Compound	Space group	Functional	Result
VRhGa2	P4/mmm	r²SCAN	formation energy -0.44 eV per atom
Mg3Be4CO2N2	R-3m	r²SCAN	volume 8.0 Å³ per atom